Calculations on N12 P6 Se1 Zn4 (space group I-43m) with DFT (r2SCAN) yield a root-mean-square displacement of Zn along one axis at 0 K of 0.041 Å, a root-mean-square displacement of P along one axis at 0 K of 0.036 Å, a root-mean-square displacement of N along one axis at 0 K of 0.050 Å and a root-mean-square displacement of Se along one axis at 0 K of 0.039 Å.

With r2SCAN + SOC, we obtain for holes in Ge3Si2O(PO4)6 (space group P-31c) (remark: The holes are so heavy that they may hop rather than move in bands, which the calculation assumes) a Seebeck coefficient S at T = 600 K and doping concentration 1e+18 cm⁻³ of 784 μV/K, a Seebeck coefficient S at T = 600 K and doping concentration 1e+19 cm⁻³ of 585 μV/K, a Seebeck coefficient S at T = 600 K and doping concentration 1e+20 cm⁻³ of 387 μV/K and a Seebeck coefficient S at T = 600 K and doping concentration 1e+21 cm⁻³ of 188 μV/K.

Calculations on Ge1 Mn1 O3 (space group C2/c) (at a temperature of 300 K) with r2SCAN+U yield a phonon frequency at which cumulative κ_lat reaches 50% of the total of 62 1/cm and a phonon frequency at which cumulative κ_lat reaches 90% of the total of 186 1/cm.

With r2SCAN+rVV10, we obtain for Ag1 In3 P2 Te2 (space group P-4m2) (at a temperature of 300 K) a cubic-to-harmonic force ratio in percent at classical thermal displacements of 20, a four-phonon percentage of the total scattering rate of heat-carrying phonons of 30 and a wave-like tunneling share of κL in percent of 4.

With HSE06 + SOC, we obtain for positive charge carriers (holes) in Ag1 Cd2 In1 S4 (space group I-42m) a Seebeck coefficient S at T = 600 K and doping concentration 1e+18 cm⁻³ of 672 μV/K, a Seebeck coefficient S at T = 600 K and doping concentration 1e+19 cm⁻³ of 475 μV/K, a Seebeck coefficient S at T = 600 K and doping concentration 1e+20 cm⁻³ of 287 μV/K and a Seebeck coefficient S at T = 600 K and doping concentration 1e+21 cm⁻³ of 128 μV/K.

With DFT (r2SCAN), we obtain for ordered Ga1.75Al0.25O3 (space group P-1) a Ga phonon band center of 248 1/cm, an Al phonon band center of 403 1/cm and an O phonon band center of 499 1/cm.

Calculations on Nb2 Se9 (space group P-1) (at a temperature of 300 K) with r2SCAN+rVV10 yield a lattice thermal conductivity (κl) along [100] of 1.3 W/m-K, a b-axis lattice thermal conductivity of 1.1 W/m-K and a lattice thermal conductivity κl in the c direction of 1.1 W/m-K.

With DFT (r2SCAN), we obtain for Mg3 O11 Ta6 (space group P-3m1) (at a temperature of 600 K) a cubic-to-harmonic force ratio in percent at classical thermal displacements of 17, a four-phonon percentage of the total scattering rate of heat-carrying phonons of 4 and a wave-like tunneling share of κL in percent of 5.

With HSE06 + SOC, we obtain for D024 HfPd3 (space group P63/mmc) a Seebeck coefficient S (undoped, DOS scattering, 300 K) of 6 μV/K, a Seebeck coefficient S (undoped, DOS scattering, 600 K) of 13 μV/K and a Seebeck coefficient S (undoped, DOS scattering, 900 K) of 19 μV/K.

With DFT (r2SCAN), we obtain for B2 Ba2 O6 Sr1 (space group R-3m) (at a temperature of 300 K) a cubic-to-harmonic force ratio in percent at classical thermal displacements of 14, a four-phonon percentage of the total scattering rate of heat-carrying phonons of 21 and a wave-like tunneling share of κL in percent of 19.

With DFT (r2SCAN), we obtain for Nb 3d in D022 NbAl3 (reference: niobium, in space group 229) a binding energy EB (EF = 0) of 202.80 eV, a core-level shift of 0.50 eV, an initial-state term of the binding energy shift ΔEB of 0.36 eV and a final-state screening contribution to the chemical shift of 0.14 eV.

With r2SCAN and HSE06, we obtain for Cu2 K3 O4 (space group Cmcm) a frequency of the strongest IR mode of 512 1/cm, an intensity of the strongest IR band of 791 km/mol, a total IR intensity of 2834 km/mol and a highest LO frequency of the IR-active modes of 656 1/cm.

Calculations on Sr4SiP4 (space group P42/nmc) with r2SCAN+rVV10 yield a root-mean-square displacement of Sr along one axis at 0 K of 0.044 Å, a root-mean-square displacement of Si along one axis at 0 K of 0.048 Å and a root-mean-square displacement of P along one axis at 0 K of 0.053 Å.

With r2SCAN + SOC, we obtain for As4 Be1 Si2 Zn1 (space group I-4) a carrier concentration n = p in the undoped material at 900 K of 2.7e+16 cm^-3.

With r2SCAN+U, we obtain for Fe1 La2 O6 Pt1 (space group P-1) (remark: has imaginary modes) a lowest phonon frequency ω_min (imaginary shown as negative) of -67 1/cm, a high-frequency edge of the phonon DOS of 684 1/cm and a highest zone-center longitudinal optical phonon frequency of 674 1/cm.

Calculations on As6 Ir7 Mg4 (space group Im-3m) with DFT (r2SCAN) yield a Mg phonon band center of 209 1/cm, an Ir phonon band center of 112 1/cm and an As phonon band center of 203 1/cm.

Calculations on Ag3 S2 Se2 Ta1 (space group Cmm2) with r2SCAN+rVV10 yield a cV(298 K) of 0.257 J/g·K.

With hybrid DFT (HSE06), we obtain for Ba1 S2 Se1 (space group P-421m) an optical dielectric constant of 5.94, an index of refraction of 2.44, a birefringence of 0.076, a reflectance in the transparent region below the gap of 0.175 and an electronic part of the polarisability (αel) of 15.1 Å³ per formula unit.

With DFT (r2SCAN), we obtain for NaNbS2 (space group P63/mmc) a convex hull distance ΔE_hull of 0.0 meV/atom, a cohesive energy per atom of 4.79 eV per atom and a theoretical density of 4.18 g/cm^3.

Calculations on MgZn2-type CsNa2 with DFT (r2SCAN) yield a maximum phonon energy of 13 meV.

With DFT (r2SCAN), we obtain for Ag2 Ge1 S2 Se2 Sr1 (space group C2) a frequency of the strongest IR mode of 378 1/cm, an intensity of the strongest IR band of 346 km/mol, a total IR intensity of 1670 km/mol and a highest LO frequency of the IR-active modes of 397 1/cm.

With r2SCAN + SOC, we obtain for positive charge carriers (holes) in H6 K2 O6 Pb1 (space group R-3) a Seebeck coefficient S at T = 600 K and doping concentration 1e+18 cm⁻³ of 835 μV/K, a Seebeck coefficient S at T = 600 K and doping concentration 1e+19 cm⁻³ of 637 μV/K, a Seebeck coefficient S at T = 600 K and doping concentration 1e+20 cm⁻³ of 439 μV/K and a Seebeck coefficient S at T = 600 K and doping concentration 1e+21 cm⁻³ of 240 μV/K.

With r2SCAN+rVV10 and r2SCAN, we obtain for Cs3 I9 Zr2 (space group P63/mmc) a frequency of the strongest IR mode of 183 1/cm, an intensity of the strongest IR band of 531 km/mol, a total IR intensity of 1080 km/mol and a highest LO frequency of the IR-active modes of 197 1/cm.

With HSE06 + SOC, we obtain for positive charge carriers (holes) in baddeleyite-type ScOF a Seebeck coefficient S at T = 600 K and doping concentration 1e+18 cm⁻³ of 825 μV/K, a Seebeck coefficient S at T = 600 K and doping concentration 1e+19 cm⁻³ of 626 μV/K, a Seebeck coefficient S at T = 600 K and doping concentration 1e+20 cm⁻³ of 428 μV/K and a Seebeck coefficient S at T = 600 K and doping concentration 1e+21 cm⁻³ of 234 μV/K.